{"formula": "Ra₂LaBiO₆", "sg": "R3, #146", "xc": "r²SCANh", "calculated band gap [eV]": 3.0}
{"formula": "Na₃MgNbO₅", "sg": "P2/c, #13", "xc": "hybrid DFT (HSE06)", "calculated band gap [eV]": 4.5}
{"formula": "SrNdFeO₄", "sg": "Cmcm, #63", "xc": "r²SCAN+U", "volume [Å³ per atom]": 13}
{"formula": "yttrium oxide carbodiimide (Y₂O₂(CN₂))", "sg": "P3̄m1, #164", "xc": "r²SCAN+rVV10", "net magnetic moment [μB per atom]": 0.0}
{"formula": "La₂AlMoO₆", "sg": "R3̄, #148", "xc": "DFT (r2SCAN)", "net magnetic moment [μB per atom]": 0.0}
{"formula": "sodium zirconium oxide (Na₂ZrO₃)", "sg": "C2/m, #12", "xc": "r²SCAN+rVV10", "volume [Å³ per atom]": 12}
{"formula": "LiSc₂Al₃", "sg": "R3̄m, #166", "xc": "DFT (r2SCAN)", "formation energy [eV per atom]": -0.4}
{"formula": "Li₂Ni₃F₈", "sg": "Pmna, #53", "xc": "r²SCAN+U", "calculated least direct gap [eV]": 4.36}
{"formula": "RbMn₃O₆", "sg": "C2/c, #15", "xc": "r²SCAN+rVV10", "formation energy [eV per atom]": -2.1}
{"formula": "HgMnO3", "sg": "R-3c", "xc": "DFT (r2SCAN)", "formation energy [eV per atom]": -1.2}
{"formula": "olivine-type LiHoSiO₄", "xc": "r²SCAN+rVV10", "bulk modulus [GPa]": 95}
{"formula": "BaAuSb", "sg": "P6₃/mmc, #194", "xc": "DFT (PBE)", "net magnetic moment [μB per atom]": 0.0}